Compound & Space group & System & Theory & Remark & Result & observed \\
\hline
rhombohedral Hg$_3$BeS$_4$ & R3m & - & r2SCAN & - & harmonic average of the effective mass of holes over crystal directions 0.161 m₀ & - \\
CuC4N6 & No. 136 & keeping the MnC4N6 lattice & PBEsol & doubtful & harmonic average of the effective mass of holes over crystal directions 2.553 m₀ & - \\
trigonal Ga$_4$Al$_4$Te$_3$SeS$_4$ & P3m1 & under uniaxial strain of -4.5% in the [11-20] direction & r2SCAN+D3(BJ) & doubtful & harmonic average of the effective mass of holes over crystal directions 0.274 m₀ & - \\
monoclinic C$_7$H$_3$F$_2$As & P2$_1$/m & 4 GPa & TASK & doubtful & harmonic average of the effective mass of holes over crystal directions 1.950 m₀ & - \\
AgHgSI & Pmma & +0.8% biaxial strain in the (001) plane & LDA & - & harmonic average of the effective mass of holes over crystal directions 1.209 m₀ & - \\
wolframite InTaO4 & P2/c & +1% biaxial strain in the (001) plane, other dimensions held & r2SCAN & - & harmonic average of the effective mass of holes over crystal directions 2.038 m₀; strain-induced change in total energy 2.824 meV atom⁻¹; mean biaxial stress (tension positive) 4.067 GPa & - \\
cubic NaBa$_2$O$_6$At & Fm-3m & - & r2SCAN & doubtful & harmonic average of the effective mass of holes over crystal directions 1.667 m₀ & - \\
orthorhombic MgCd$_3$S$_2$Se$_2$ & Fmm2 & - & r2SCAN & - & harmonic average of the effective mass of holes over crystal directions 0.412 m₀ & - \\
SnPbCd2Br4I4 & P-1 & +2.25% biaxial strain in the (100) plane & r2SCAN+rVV10 & - & harmonic average of the effective mass of holes over crystal directions 1.229 m₀; strain-induced change in total energy 3.291 meV atom⁻¹; mean biaxial stress (tension positive) 0.627 GPa & - \\
orthorhombic perovskite potassium niobate & - & 2.5 GPa & r2SCAN & doubtful & harmonic average of the effective mass of holes over crystal directions 1.593 m₀ & - \\
orthorhombic CaPb$_2$Te$_3$ & Immm & under uniaxial strain of +0.5% in the [010] direction & PBEsol & - & harmonic average of the effective mass of holes over crystal directions 0.149 m₀; strain-induced change in total energy 0.249 meV atom⁻¹; σ (uniaxial, tension positive) 0.557 GPa & - \\
21H-silicon carbide & - & +1% isotropic strain within the (0001) plane & GFN1-xTB (tight binding) & - & harmonic average of the effective mass of holes over crystal directions 0.854 m₀ & unstrained SiC (phase not stated): hole mass = 1 m_e (mean value) \\
cubic Sb$_4$SiSe$_8$ & F-43m & - & r2SCAN & - & harmonic average of the effective mass of holes over crystal directions 0.557 m₀ & - \\
BiY2FeO6 & R3 & - & r2SCAN & not the ground state & harmonic average of the effective mass of holes over crystal directions 1.702 m₀; modulus of rigidity (Hill average) 49.51 GPa; Young's modulus (Voigt–Reuss–Hill average) 132.7 GPa; elastic tensor component C$_{11}$ 250.7 GPa; elastic tensor component C$_{12}$ 138.5 GPa; elastic tensor component C$_{13}$ 102.7 GPa & - \\
C13H16Ru & P212121 & - & HISS & doubtful & harmonic average of the effective mass of holes over crystal directions 8.851 m₀ & - \\
orthorhombic calcium chromate & Imma & - & PBEsol & - & harmonic average of the effective mass of holes over crystal directions 2.627 m₀; median energy of optical excitations 5.832 eV & - \\